Computed values

Within r2SCAN, AuAsOS in P21 is found to have a volume of 23.0 Å³/atom.
NpCl5 (neptunium pentachloride) in I4/m was studied in r²SCAN+rVV10, where its volume equals 28.9 Å³/atom.
Ti4ZnBi2 in I4/mcm was studied in r2SCAN, where its volume equals 20.2 Å³/atom.
Within r²SCAN+U, Ba3InPu2O9 in P1 is found to have a volume of 16.1 Å³/atom.